| formula | space group | case | functional | result |
|---|---|---|---|---|
| GeSi2O6 | No. 5 | aluminum substituting for silicon, 12.5% Al | PBE | net μ_spin per cell 1 Bohr magnetons; maximum site-projected spin moment 0.152 Bohr magnetons |
| ordered Ge1.5Si1.5N4 | No. 6 | - | B3LYP | theoretical max. energy gap near E_F 5.324 eV; theoretical E_LUMO − E_HOMO 5.324 eV |